Se on Si's site next to interstitial Ni in diamond cubic Si (Fd-3m) (charge +1, spin 1/2, about Cs symmetry, nucleus: Si with 1 Ni at 2.31 Å, 3 Si at 2.34 to 2.36 Å and 1 Se at 2.68 Å, 4.21 Å from the atom with the most spin, mean of 2 alike) was studied in PBEsol on HSE06 geometries (remark: probably depends on the cell's size), where its atomic spin population (Voronoi partitioning) equals 0.062 electrons.

Within r²SCAN on HSE06 geometries, the F–S complex (FO–SO) in baddeleyite-type HfO2 (charge 0, spin 1/2, on the O site with 3 Hf at a mean 2.08 Å and the O site with 3 Hf at a mean 2.08 Å, about C1 symmetry, nucleus: Hf with 5 O at 2.12 to 2.20 Å, 1 F at 2.30 Å and 1 S at 2.40 Å, with the most spin) (remark: this charge is never the stable one) is found to have an atomic spin population (Voronoi partitioning) of 0.330 electrons.

Os on the Zr site (OsZr) in monoclinic O2Zr (P2_1/c, #14) (charge -1, spin 1/2, about C1 symmetry, nucleus: Os with 6 O at 2.01 to 2.21 Å, part of the defect and with the most spin) was studied in DD-PBE0 on HSE06 geometries, where its atomic spin population (Voronoi partitioning) equals 0.814 electrons.

Within PBEsol on HSE06 geometries, the Al–vacancy complex (AlLa–VO) in hexagonal La2O3 (P-3m1, #164) (charge -1, spin 1/2, on the O site with 4 La at a mean 2.39 Å, about Cs symmetry, nucleus: La with 6 O at 2.35 to 2.86 Å, 3.83 Å from the atom with the most spin) is found to have an atomic spin population (Voronoi partitioning) of 0.129 electrons.

The Sc–F complex (Sc_Si–F_i) in 4H-CSi (4H polytype, charge +1, spin 1/2, on the quasi-cubic site of Si, about Cs symmetry, nucleus: C with 3 Si at 1.86 to 1.88 Å and 1 Sc at 2.17 Å, with the most spin) was studied in r²SCAN on HSE06 geometries, where its atomic spin population (Voronoi partitioning) equals 0.557 electrons.

Within HSE06 hybrid DFT, As on Ga's site next to a vacancy of Ga in zinc-blende GaAs (F-43m) (charge -2, spin 1/2, about Cs symmetry, nucleus: Ga with 4 As at 2.44 to 2.49 Å, 10.07 Å from the atom with the most spin) is found to have an atomic spin population (Voronoi partitioning) of 0.008 electrons, a s-projected spin magnetization within the atom's PAW sphere of 0.003 electrons and a net p-electron spin within the atom's projector augmented-wave sphere of 0.004 electrons.

Within PBEsol on HSE06 geometries, the In–S complex (InGe–SGe) in diamond-cubic Ge (at the measured lattice, charge 0, spin 1/2, about C3v symmetry, nucleus: Ge with 4 Ge at 2.45 to 2.46 Å, 2.45 Å from the atom with the most spin, mean of 6 alike) (remark: the cell is far too small for this state; sensitive to the k-mesh) is found to have an atomic spin population (Voronoi partitioning) of 0.013 electrons.

The Al–Ta complex (AlSn–TaSn) in rutile O2Sn (P4_2/mnm, #136) (charge +1, spin 1/2, about Cs symmetry, nucleus: Ta with 6 O at 1.92 to 2.06 Å, part of the defect, 4.7 Å from the atom with the most spin) was studied in HSE06 hybrid DFT, where its atomic spin population (Voronoi partitioning) equals 0.000 electrons.

Within r²SCAN on HSE06 geometries, Ir on the Ti site (IrTi) in rutile O2Ti (charge +3, spin 1, about D2h symmetry, nucleus: Ir with 6 O at 1.88 to 1.89 Å, part of the defect and with the most spin) (remark: the ground state is unsure) is found to have an atomic spin population (Voronoi partitioning) of 0.970 electrons.

Within r²SCAN on HSE06 geometries, the Si–vacancy complex (SiGa–VP) in zinc-blende GaP (F-43m, #216) (charge -1, spin 1/2, about C1 symmetry, nucleus: P with 4 Ga at 2.35 to 2.41 Å, 2.41 Å from the atom with the most spin) (remark: a lower, rearranged state exists) is found to have an atomic spin population (Voronoi partitioning) of 0.070 electrons.

Within HSE06 hybrid DFT, Pd on the Si site (PdSi) in β-N4Si3 (charge -3, spin 1/2, about C1 symmetry, nucleus: Si with 4 N at 1.65 to 1.77 Å, 3.22 Å from the atom with the most spin) is found to have an atomic spin population (Voronoi partitioning) of 0.006 electrons, a s-projected spin magnetization within the atom's PAW sphere of -0.001 electrons, a net p-electron spin within the atom's projector augmented-wave sphere of 0.001 electrons and a N_d↑ − N_d↓ in the atom's PAW sphere of 0.003 electrons.

The F–Y complex (FO–YHf) in zircon-type HfO4Si (charge +1, spin 1/2, about Cs symmetry, nucleus: Y with 7 O at 2.16 to 2.45 Å and 1 F at 2.30 Å, part of the defect, 2.45 Å from the atom with the most spin) was studied in r²SCAN on HSE06 geometries, where its atomic spin population (Voronoi partitioning) equals -0.004 electrons.

Within DD-PBE0 on HSE06 geometries, the In–Mn complex (InGa–MnGa) in α-GaN (charge 0, spin 2, about Cs symmetry, nucleus: Mn with 4 N at 1.92 to 2.03 Å, part of the defect and with the most spin) is found to have an atomic spin population (Voronoi partitioning) of 3.739 electrons.

Within r²SCAN on HSE06 geometries, C on B's site next to Si on B's site in BN (F-43m) (charge +1, spin 1/2, about Cs symmetry, nucleus: Si with 4 N at 1.63 to 1.69 Å, part of the defect, 2.84 Å from the atom with the most spin) (remark: this charge is never the stable one) is found to have an atomic spin population (Voronoi partitioning) of 0.005 electrons.

Within HSE06 hybrid DFT, P on In's site next to P on In's site in zinc-blende InP (F-43m) (charge -1, spin 1/2, about C1 symmetry, nucleus: In with 4 P at 2.55 to 2.58 Å, 3.83 Å from the atom with the most spin) (remark: this charge is never the stable one) is found to have an atomic spin population (Voronoi partitioning) of 0.020 electrons, a s-projected spin magnetization within the atom's PAW sphere of 0.007 electrons, a net p-electron spin within the atom's projector augmented-wave sphere of 0.007 electrons and a N_d↑ − N_d↓ in the atom's PAW sphere of 0.004 electrons.

Within PBEsol on HSE06 geometries, the F–La complex (FO–LaHf) in HfO4Zr (Pc, #7) (polar orthorhombic phase, Hf and Zr in alternate (001) planes, charge -1, spin 1/2, on the O site with 1 Hf and 2 Zr at a mean 2.11 Å, about C1 symmetry, nucleus: Zr with 6 O at 2.10 to 2.40 Å and 1 F at 2.16 Å, with the most spin) is found to have an atomic spin population (Voronoi partitioning) of 0.338 electrons.

Ge on Al's site next to Si on Al's site in wurtzite AlN (P63mc) (charge -1, spin 1/2, about Cs symmetry, nucleus: Si with 4 N at 1.68 to 1.81 Å, part of the defect, 3.47 Å from the atom with the most spin) was studied in PBEsol on HSE06 geometries (remark: this charge is never the stable one), where its atomic spin population (Voronoi partitioning) equals 0.012 electrons.